r2SCAN+D3(BJ) predicts that monoclinic C₂₈H₂₂O₂S₄ in P2₁/c, #14 (under 1 GPa) has a softest optical mode frequency at q = 0 (negative if unstable) of 17.20 cm⁻¹. MACE-MPA-0 (machine-learned potential) gives tetragonal Ru₂RhNiAl₄ in P4mm, #99 a softest optical mode frequency at q = 0 (negative if unstable) of 91.39 cm⁻¹. Stillinger-Weber (force field) gives tetragonal ordered Cd₀.₅Zn₀.₅Se₀.₂₅Te₀.₇₅ in P-4m2, #115 a softest optical mode frequency at q = 0 (negative if unstable) of 56.00 cm⁻¹. EAM (force field) gives hexagonal Ta₄Co₃ in P6/mmm, #191 a softest optical mode frequency at q = 0 (negative if unstable) of 74.39 cm⁻¹.